InB3P3As (Cm) by r²SCAN-L (remark: doubtful: the gap is so narrow that the bands may be crossed or inverted) → computed energy gap 0.1 eV